DFT results

At the Stillinger-Weber (force field) level, Cd4Hg2S3TeSe2 (Cm) (-3.6% isotropic strain within the (001) plane) (remark: without LO-TO splitting) shows a highest zone-center phonon frequency of 363 cm⁻¹.

According to r²SCAN, KAuI2 (C2/m) has a static dielectric constant of 5.2.

According to r²SCAN, Mn5NiSn2N2 (I4/mmm) has a density of states within about 0.4 eV of the Fermi level of 0.549 states/eV per atom, a spin polarisation near the Fermi level of -36.40 %, a highest zone-centre vibration of the computed cell of 511.4 cm⁻¹ and a largest spin moment on one atom of 3.322 μB.

According to TM, ScTi2Al4 (I4/mmm) has a computed band gap of 0.00 eV.

At the PBEsol level, SrZn2PtGe (I4mm) shows an elastic constant C33 of 128.7 GPa, an elastic constant C44 of 35.63 GPa, a Drude plasma energy (mean over directions) of 4.943 eV, a Drude plasma energy (in the basal plane) of 4.529 eV, a Drude plasma energy (along c) of 5.679 eV and a resistivity times mean free path, ρλ (mean over directions) of 15.32 10⁻¹⁶ Ω m².

In experiments on unstrained Na3Sb (α, P63/mmc), the band gap is 1.1 eV. According to LDA, cubic Na3Sb (+2.25% biaxial strain parallel to (001), zero out-of-plane strain) has a computed band gap of 0.45 eV.

According to r²SCAN+rVV10, GaBi3Se3Te3 (Pm) has a density of 7.180 g/cm³, a mean distance to the nearest neighbour of 2.815 Å, a lattice constant a of 7.288 Å, a lattice constant b of 4.153 Å, a lattice constant c of 10.27 Å and a β of the conventional cell of 101.6 °.

According to N12, VRuCoSi3 (R3m) (+2% biaxial strain in the (0001) plane) has a density of states within about 0.2 eV of the Fermi level of 0.781 states/eV per atom, an energy relative to the unstrained cell of -0.099 meV/atom and a mean in-plane stress, positive in tension of -3.623 GPa.

According to PBEsol, Ti3MoN4 (P-6m2) (in the unit cell of W3MoN4) has a density of states within about 0.2 eV of the Fermi level of 0.718 states/eV per atom.

At the LDA level, Ti2TaS5Se (P3m1) shows a computed band gap of 0.00 eV.

At the rVV10 level, HfSnSe2Te2 (P-3m1) (-2.4% uniaxial strain along [0001]) (remark: without LO-TO splitting) shows a highest zone-center phonon frequency of 221 cm⁻¹.

According to SevenNet-0 (machine-learned potential), Zn5SnSi (P4/mmm) has a lowest optical phonon at the zone centre (negative if imaginary) of -28.54 cm⁻¹.